rMS-RPBEl run on monoclinic RbNa2Sc3S6 (Cm) finished: energy of formation = -1.7 eV/atom
SevenNet-l3i5 (machine-learned potential) run on SrZn4 (I4/mmm) finished: energy of formation = -0.2 eV/atom
MACE-MPA-0 (machine-learned potential) run on monoclinic CaTaNbO6 (Cm) finished: energy of formation = -3.1 eV/atom
SG4 run on orthorhombic BaCaMg2Au4Sn2 (C222) finished: energy of formation = -0.6 eV/atom
SevenNet-l3i5 (machine-learned potential) run on TiCu2Al (P2/m) finished: energy of formation = -0.1 eV/atom
DFT (LDA) run on NbS2F2 (P-1) (remark: doubtful: it includes the strain energy of another functional's geometry) finished: energy of formation = -2.1 eV/atom
DFT-PBEsol run on Ti3VC3N (R3m) finished: energy of formation = -1.1 eV/atom
mBEEF run on HfNbIn (I4mm) finished: energy of formation = -0.1 eV/atom
DFT-PBEsol run on monoclinic Mg2ScAl3O8 (Cm) finished: energy of formation = -3.0 eV/atom
DFT-PBEsol run on La2GaFeO6 (R-3) (remark: not the ground state) finished: energy of formation = -2.6 eV/atom
DFT-PBEsol run on tetragonal SrAu2MgSn (I-4m2) finished: energy of formation = -0.6 eV/atom
DFT-PBEsol run on tetragonal WO3 (P4/ncc) finished: energy of formation = -2.2 eV/atom; vs experiment: WO3 (P21/c): formation enthalpy = -195.7 kcal/mol, or -2.122 eV/atom (298 K)
PET-MAD-S 1.6 (machine-learned potential) run on MgCdHgTe3 (Imm2) finished: energy of formation = -0.6 eV/atom
r²SCAN+rVV10 run on SrMgAg2Si2 (P-3m1) finished: energy of formation = -0.2 eV/atom
DFT-r2SCAN run on monoclinic Ga2Se2S (Cm) finished: energy of formation = -0.7 eV/atom
r²SCAN+D3(BJ) run on Sn2STe3 (Cm) finished: energy of formation = -0.2 eV/atom
DFT (LDA) run on triclinic Cu2InAlS2Se2 (P1) (remark: doubtful: it includes the strain energy of another functional's geometry) finished: energy of formation = -0.6 eV/atom
r²SCAN+rVV10 run on monoclinic CrFe2I6 (C2/m) finished: energy of formation = -0.6 eV/atom
RPA@r²SCAN run on rhombohedral CdAl2S4 (R-3m) finished: energy of formation = -1.2 eV/atom
PET-OMat-S (machine-learned potential) run on hexagonal LaCu3Al2 (P6/mmm) finished: energy of formation = -0.3 eV/atom
DFT (LDA) run on monoclinic ZrNbSe2Te2 (P2/m) finished: energy of formation = -0.9 eV/atom
r²SCAN+SOC run on tetragonal Mg4RhAg (P4/mmm) (remark: doubtful: it includes the strain energy of another functional's geometry) finished: energy of formation = -0.3 eV/atom
DFT-PBEsol run on monoclinic KAlO2 (C2) finished: energy of formation = -2.4 eV/atom; vs experiment: KAlO2 (Pbca): formation enthalpy = -1141 kJ/mol (298 K)
r²SCAN+SOC run on trigonal SrMgAu2Si2 (P-3m1) finished: energy of formation = -0.5 eV/atom